Computed values

* B6 Cr1 Ta2 (P6/mmm), point defect P_B (site 1 of 2), 1 in 24: PBEsol+DMFT largest lasting moment of a d shell in the paramagnet 1.510 μB, largest instantaneous moment of a d shell 2.379 μB
* Ir1 Pt1 Sc2 (Cmmm), neutral point defect V_Pt, 32-atom cell, from the pure elements: r2SCAN+SOC (remark: doubtful: it includes the strain energy of another functional's geometry) formation energy 1.86 eV